When the point defect Ti_V in CoMnVSi (F4̄3m) (1 out of 8) is calculated with r2SCAN (remark: doubtful), the DOS near EF (about ±0.4 eV) is 0.471 states/eV per atom, the spin polarisation in the vicinity of the Fermi level is 93.12 %, the total spin moment ms of the cell is 7.001 μ_B and the largest local spin magnetic moment μ_spin is 1.111 μ_B.
We ran r2SCAN on a neutral Cu vacancy in V3PdCu (I4mm) (25-atom cell) and found that its DOS near EF (about ±0.4 eV) is 0.897 states/eV per atom.
When Au4Ag (I4/mmm) is calculated with vdW-DF-cx, the DOS near EF (about ±0.4 eV) is 0.254 states/eV per atom.
We ran PBEsol on Au substituting for Zn in Ca3Mg7Zn2 (R-3m) (1 in 8) and found that its DOS near EF (about ±0.4 eV) is 0.601 states/eV per atom.
We ran PBEsol on ZnPt₉Hf₂ (P4/mmm) and found that its DOS near EF (about ±0.4 eV) is 0.503 states/eV per atom.
We ran MS1 on the point defect Pb_Bi in Bi₂Ba₅P (P1̄) (1 out of 8) and found that its DOS near EF (about ±0.4 eV) is 0.506 states/eV per atom.
We ran r²SCAN+SOC on the neutral point defect V_Te in HfPTe (C2/m) (calculated in a cell of 30 atoms) and found that its DOS near EF (about ±0.4 eV) is 0.182 states/eV per atom.
We ran LDA on Sn substituting for Al (site 1 of 2) in Al4Hf2ZrC6 (R-3m) (1 in 16) and found that its DOS near EF (about ±0.4 eV) is 0.134 states/eV per atom.